First-principles data

According to r2SCAN-D4//PBE0-D3(BJ), the gas-phase reaction SiPh(OMe)3 + HF → SiPhF(OMe)2 + MeOH (remark: not checked against measurements; the barrier from the reactants' complex may be much higher) has a single-step enthalpy barrier at 298 K from separated reactants of 37.5 kJ mol⁻¹.

At the HSE06-D3//r2SCAN+rVV10 level, acetylacetone (enol) adsorbed on chlorinated monoclinic HfO2(-111), with 2.3 terminal Cl and 6.9 bridging Cl per nm² (non-dissociative adsorption, θ = 0.76 nm⁻²) (remark: not checked against measurements) shows an adsorption energy, negative when adsorption is favourable of -0.62 eV.

At the r²SCAN level, interstitial O in bixbyite In2O3 (Ia-3) (charge +2) (remark: such values missed their lab check, which had only other elements) shows an In 3d E_B(defective) − E_B(pristine) in the initial-state picture for an atom 3.7 Å from the defect centre of 0.94 eV and an In 3d E_B(defective) − E_B(pristine) in the initial-state picture for an atom 4.3 Å from the defect centre of 0.96 eV.

At the r2SCAN + T-matrix and Boltzmann transport level, Zn_Al in alpha-aluminum(III) oxide (R-3c, No. 167) (q = -1, defect density 1×10²⁰ cm⁻³, RTA at 300 K, without phonon-carrier scattering) (remark: this method missed its lab check on dopants that give free carriers; the defect's scattering is probably a little low) shows a frequency below which phonons carry 50% of the heat of 4.2 THz and a MFP below which phonons contribute 50% of the lattice thermal conductivity of 46 nm.

According to RPBE ΔSCF on r2SCAN+rVV10 geometries, a C atom (bonded to 2 H, C and Al, and to Ti of the surface) of intact adsorbed AlEt3 on clean TiN(100) (at a coverage of 0.86/nm²) (remark: not checked against measurements; the hole is probably overscreened in this small cell) has a core-level C 1s binding-energy shift (relative to C bonded to 2 H, C and Al in gaseous AlEt3, after adding the adsorbate-free surface's work function) of -2.06 eV.

At the RPBE//rev-vdW-DF2 level, the SiH4 + F → SiH3 + HF reaction with all species adsorbed on Mo(111) (remark: the barrier may be far too high, as the path may not begin at the reactant's lowest pose; probably too high; only an estimate, as no saddle converged) shows an activation barrier with respect to the separately adsorbed reactants of 0.76 eV.

According to HSE06, an N DB with two Si back bonds near the Si2N2O/(001) Si interface (0.9 Å into the amorphous Si2N2O from interface 1, total charge 0, reaction: N-H → bare N + H in a nearby bond) (remark: one path at one site in one model; the atom ends bonded to another, not bare; the bonds that change differ from those named; not checked against measurements) has an energy of the final state relative to the neutral passivated site alone of 0.86 eV.

According to PBEsol on HSE06 geometries, an O vacancy with added 2 F (charge 0; 0.8 Å into the amorphous Al2O3 from the interface; nearest its centre are F at 0.9 Å, Al at 1.7 Å and F at 1.8 Å) in a stack of bixbyite In2O3(001) capped with amorphous Al2O3 (remark: atoms' shifts narrowly missed their lab check; one small model of the interface; includes a wider rearrangement of the stack) has an initial-state O 1s binding energy shift due to the defect, for a single atom 4.2 Å from the defect centre of 0.39 eV.

According to LAK ΔSCF on r2SCAN geometries, an O atom (bonded to 1 Al at 1.87 Å and 2 Hf at 2.10 to 2.11 Å; bonded to the added Al; 2.0 Å into the amorphous HfO2 from the electrode's outer plane) at Al on Ti's site (in the electrode's outer plane) in a stack of amorphous HfO2 between Ti3AlC(001) electrodes (remark: atoms' shifts narrowly missed their lab check; one small model of the interface; the stack's own moments are left out; the shift's zero is unsure by a few tenths of an eV) has an O 1s XPS peak shift toward higher binding energy relative to the mean line of defect-free a-HfO2 at 3–5.5 Å from the metal of -0.02 eV.

At the r2SCAN + a Boltzmann size-effect model level, khatyrkite (copper dialuminide) ((001) surface orientation, [100] transport direction, no grain boundaries, purely diffuse surface scattering) (remark: not checked against measurements; its bulk resistivity comes from a calculation that missed its lab check) shows a line resistivity at 295 K (5 nm CD, aspect ratio 1) of 25.8 micro-ohm cm, a line resistivity at 295 K (10 nm CD, aspect ratio 1) of 15.5 micro-ohm cm and a line resistivity at 295 K (20 nm CD, aspect ratio 1) of 10.3 micro-ohm cm.

According to HSE06+rVV10 on r2SCAN+rVV10 geometries, Na adatom on freestanding pristine h-BN monolayer, biaxially stretched by 4% (landing site, 72 atoms in the sheet supercell) has an E_HOMO − E_vac (atom side) of -3.19 eV and a lowest unoccupied molecular orbital (LUMO) energy with respect to the vacuum on the atom's side of the sheet of -1.85 eV.

According to rev-vdW-DF2, the reaction AlH2(acac)* → AlH(acac)* + H* on Al/Rh-terminated RhAl(110) (acac: acetylacetonate) (remark: this method missed its lab check) has an energy barrier for the surface reaction from the adsorbed initial state of 0.04 eV and a transition-state level on the energy profile, with the gas-phase reactant as zero of -3.16 eV.

According to LC-ωPBE-D3(BJ)/SMD//B3LYP-D4, the aqueous cleavage of the Si-O bond of Si(OSiH3)2(CH3)-OSiH3 (a cluster model of a low-k organosilicate) by HF with acetic acid (explicit solvation by 3 extra waters, 1 molar etchant in preassociated form, associative channel) (remark: this method missed its lab check) has a Gibbs energy change ΔG for forming the prereaction complex from the separated reactants at 25 °C of 29.4 kJ mol⁻¹, a Gibbs free energy of the first transition state (Si-F bond formation and 2 H transfers) relative to the separated reactants at 25 °C of 73.9 kJ mol⁻¹, a ΔG of the first intermediate (adduct) vs. separated reactants at 25 °C of 67.0 kJ mol⁻¹, a Gibbs free energy of the second transition state (H transfer) relative to the separated reactants at 25 °C of 69.2 kJ mol⁻¹, a Gibbs free energy of the second intermediate (adduct) relative to the separated reactants at 25 °C of 52.6 kJ mol⁻¹ and a ΔG(separated reactants → product complex) at 25 °C of 24.1 kJ mol⁻¹.

At the B2GP-PLYP-D3(BJ)//ωB97X-D3(BJ) level, the dissociative attachment of a free electron to MnBr2 (gas phase, products MnBr⁻ and Br) (remark: not checked against measurements) shows a thermodynamic threshold energy at 0 K of 2.46 eV.

According to ωB97M-V//r2SCAN+rVV10, the reaction O-H* + SiH3Cl → O-SiH3* + HCl on a-SiO2 with an OH site density of 4.1 sites/nm² (supercell area of 1.45 nm²) (remark: r2SCAN+rVV10 missed its lab check on barriers; one patch of a glass that a learned potential made; the adsorbed and transition states count from slightly different forms of the surface; the reference surface relaxed to a lower form; the slab has a lower form) has a surface reaction barrier starting from the adsorbed state of 1.04 eV.

At the r2SCAN on r2SCAN+rVV10 geometries level, an M-phase (P21/c) ZrO2 (-111) film with 6 layers of metal ions and vacuum on both sides (bare, doped with 1 La for Zr and 1 interstitial H per 44 Å² cell, dopants in the outermost cation layer) (remark: the same calculation in r2SCAN+rVV10 missed its lab check) shows a segregation energy, E(La at site) − E(La at slab centre) of -2.532 eV per La.